Simulation summary

amorphous InGaZnO4 quenched at 3 K/ps, In atom (with a share of the trapped electrons; neighbours O at 2.21, 2.26, 2.39, 2.40 and 2.40 Å; nearest metal Ga at 3.07 Å; 1.78 Å from the defect) at an O vacancy (charge 0; the missing O was bonded to 3 In and 1 Zn; nearest metals Zn at 1.7 Å, In at 1.8 Å, In at 2.6 Å, In at 3.1 Å and In at 3.3 Å); HSE06 on r2SCAN geometries (remark: such values missed their lab check, which had only other elements; a learned potential made the glass); quadrupole coupling C_Q of ¹¹⁵In: -226 MHz; field-gradient asymmetry η: 0.47